First-principles data

Calculations on gaseous S(NHMe)(NEtMe) (name: (ethylmethylamido)(methylamido)sulfur) with ωB97M-V//ωB97X-D3(BJ) (remark: the ion is at best metastable) yield a S 3p share of the extra electron's orbital in the fragmented anion of 74 %, a N 2p share of the extra electron's orbital in the fragmented anion of 17 %, a H 1s share of the extra electron's orbital in the fragmented anion of 4 % and a root-mean-square radius of the extra electron's orbital in the fragmented anion of 1.7 Å.